With r2SCAN on r2SCAN+rVV10 geometries, we obtain for a C atom (in CH3; bonded to 3 H, and to O of the surface) of reacted CH2 (turned into CH3 (with H from the slab, on O)) on amorphous SiO2 surface at a coverage of 4.1 OH per nm² (at a coverage of 0.69/nm²) (remark: one small patch, and a learned potential made the glass; the surface is metastable, as it has a lower form; other products may be lower) a Bader charge of C (ground state) of 0.47 e, a Bader charge of C (with the core hole, counting its charge) of -0.58 e and an adsorbate's gain of Bader electrons with the core hole (which overstates the charge transfer) of 0.58.
Calculations on a C atom (in C5H9N2, which has no bond to the surface; bonded to H and 2 N) of reacted 1,3-dimethylimidazol-2-ylidene (turned into C5H9N2 (with H from the slab, with no bond to the surface)) on Ru(0001), with a full layer of H in fcc hollows (coverage 0.99 per nm²) with r2SCAN on r2SCAN+rVV10 geometries (remark: other products may be lower; a charge-transfer final state, so the main line may lie higher) yield a Bader charge of C (with the core hole, counting its charge) of -0.29 e and an adsorbate's gain of Bader electrons with the core hole (which overstates the charge transfer) of 0.99.
With r2SCAN on r2SCAN+rVV10 geometries, we obtain for a C atom (in C4H10AlO; bonded to 3 H and C; 2.8 Å above the adsorbate-free surface's top heavy atom) of reacted AlMe2(OiPr) (split into C4H10AlO (on Mo) and CH3 (on Mo)) on clean Mo(110) (at a coverage of 0.89/nm²) (remark: other products may be lower) a Bader charge of C (ground state) of -0.09 e, a Bader charge of C (with the core hole, counting its charge) of -1.16 e and an adsorbate's gain of Bader electrons with the core hole (which overstates the charge transfer) of 0.52.
Calculations on a C atom (in C7H9Ru; bonded to 3 C and Ru) of the adsorbed product of the step O-H* + Ru(EtCp)(dmpd) → O-Ru(EtCp)* + Hdmpd (dmpd = 2,4-dimethylpentadienyl) on hydroxylated (-111) face of monoclinic-phase HfO2 bearing 2.3 terminal and 2.3 bridging OH groups per square nanometer (at a coverage of 0.76/nm²) with r2SCAN on r2SCAN+rVV10 geometries (remark: the product may have lower forms) yield a Bader charge of C (ground state) of -0.06 e, a Bader charge of C (with the core hole, counting its charge) of -1.15 e and an adsorbate's gain of Bader electrons with the core hole (which overstates the charge transfer) of 0.28.